{"compound": "Al,F-codoped polar orthorhombic ZrO₂ (Pca2₁) with Al on 6.25% of cation sites and F on 3.12% of anion sites", "system": "zero stress, one Zr₃₀Al₂O₆₂F₂ special quasirandom structure (SQS)", "method": "HSE", "mean static dielectric constant at fixed strain": 25.1, "static dielectric constant along the long a axis at fixed strain": 20.3, "ε_22^S (static)": 26.9, "ε_c at fixed strain (static, polar axis)": 28.1}
{"compound": "the reaction acac* → CH3CCHC(CH3)O* + O* on Al/Sc-terminated Al3Sc(111)", "system": "acac: acetylacetonate", "method": "harmonic transition-state theory on rev-vdW-DF2", "remark": "this method missed its lab check on barriers", "log10 of the forward rate constant in s⁻¹ at 200 °C": 9.7, "log10 of the forward rate constant in s⁻¹ at 300 °C": 10.2, "log10 of the forward rate constant in s⁻¹ at 400 °C": 10.5, "log10 k_b (s⁻¹ per site, unit coverages) at 300 °C": -4.2}
{"compound": "reaction Co(tmeda)Cl* + Al(CH3)2Cl2* → Co(tmeda)(CH3)Cl* + Al(CH3)Cl2* on Al/Co-terminated CoAl(110)", "system": "tmeda: tetramethylethylenediamine", "method": "harmonic transition-state theory on rev-vdW-DF2", "remark": "this method missed its lab check on barriers; the barrier may be far too high, as the path may not begin at the reactant's lowest pose; only an estimate, as no saddle converged", "log10 k_b (s⁻¹ per site, unit coverages) at 300 °C": -6.2}
{"compound": "gas-phase reaction CrF3 → CrF2 + F", "method": "PBE0-D3(BJ)", "interatomic distance from chromium to the fluorine atom of the leaving ligand in the reactant [Å]": 1.722, "total Mayer-Wiberg bond order to the leaving ligand": 0.76, "relaxed force constant of the bond that breaks [N/m]": 458, "QTAIM charge of the leaving ligand in the reactant [e]": -0.64, "electronic bond dissociation energy without fragment relaxation [kJ mol⁻¹]": 458}
{"compound": "reaction CH* → C* + H* on Si-terminated HfSi(210) (axes b < c < a)", "method": "optB88-vdW//rev-vdW-DF2", "remark": "the same calculation in rev-vdW-DF2 missed its lab check", "forward barrier E_a,fwd, referenced to the adsorbed reactant [eV]": 1.73}
{"compound": "metathesis reaction Ga(CH₃)₃ + AlH(CH₃)₂ → GaH(CH₃)₂ + Al(CH₃)₃ in the gas phase", "method": "ωB97X-D3(BJ)", "Ga–C bond distance (reacting bond, first reactant) [Å]": 1.97, "Mayer bond order in reactant 1 of the Ga–C bond involved in the reaction": 1.03, "Hirshfeld charge q_Ga in reactant 1 [e]": 0.52, "reacting Al-H bond distance in reactant 2 [Å]": 1.59, "Al-H Mayer BO (reacting bond, reactant 2)": 0.94, "Hirshfeld atomic charge q(Al) in the second reactant [e]": 0.55}
{"compound": "copper dialuminide", "space_group": "No. 140", "system": "Ta-for-Cu substitution", "method": "r2SCAN + defect scattering theory", "remark": "not checked against measurements", "direction-averaged residual resistivity per atomic percent in the dilute limit [μΩ cm per at.%]": 19.2, "specific residual resistivity along the a axis (dilute limit) [μΩ cm per at.%]": 19.9, "c-axis residual resistivity per atomic percent in the dilute limit [μΩ cm per at.%]": 17.8}
{"compound": "gas-phase reaction TiI(NMe2)3 → TiI(NMe2)2 + NMe2", "method": "a collision-limit estimate on r2SCAN-D4//PBE0-D3(BJ)", "remark": "not checked against measurements", "upper limit of log10 k∞ (k∞ in s⁻¹) at 200 °C": -15.7, "upper limit of log10 k∞ (k∞ in s⁻¹) at 300 °C": -9.4, "upper limit of log10 k∞ (k∞ in s⁻¹) at 400 °C": -4.9}